Calculated properties

crystal; symmetry; system; method; remark; result
ordered Sn₀.₅Si₀.₅S₂; I4̄; -; GGA-PBEsol; -; "stiffness matrix element C13 20.21 GPa; stiffness matrix element C33 35.15 GPa; stiffness matrix element C44 21.18 GPa"
monoclinic NaOH; -; -1% isotropic strain within the (001) plane; r²SCAN; without LO-TO splitting; highest-frequency Γ mode without LO–TO splitting 3807 cm-1
ordered Sr₀.₅Ca₀.₅TiO₃; I4̄2m; -; r²SCAN; doubtful; me* 0.85 m₀
VTiO₄; P4̄2₁m; -1% [110] uniaxial strain; GGA-PBEsol; -; volume per atom 10 Å³/atom
InGaN2; P3m1; +1.5% biaxial strain in the (10-10) plane; GGA-PBE; without LO-TO splitting; highest-frequency Γ mode without LO–TO splitting 599 cm-1
Mo₄Ta₃Ti; Cmm2; +1% isotropic strain within the (010) plane; GGA-PBE; -; electronic density of states near the Fermi level (within about 0.2 eV) 0.941 states/eV per atom
SbNbO₄; Cmmm; at p = 12 GPa; LDA; -; lowest optical phonon frequency at Γ (imaginary shown as negative) -142.3 cm-1
Ti₄LaCa₂LiO₁₂; I4/mmm; using the LiSr₂LaTi₄O₁₂ cell parameters; r2SCAN0; -; calculated minimum direct band gap 4.585 eV
Ta3NbO10; Pm; -; PBE0@PBE; -; calculated minimum direct band gap 5.193 eV
Rb2HgF4; I4/mmm; on the lattice of Cs2HgF4; GGA-PBEsol; -; "average nearest-neighbor distance ⟨dNN⟩ 2.460 Å; mean Rb-site bond distance (CN = 9) 3.150 Å"
SnTlPb₂Ti₁₂; P6̄m2; -; r²SCAN; -; electronic density of states near the Fermi level (within about 0.4 eV) 1.120 states/eV per atom
MnSe; P6₃/mmc; -; SevenNet-0 (machine-learned potential); "not the ground state; without LO-TO splitting"; highest-frequency Γ mode without LO–TO splitting 188 cm-1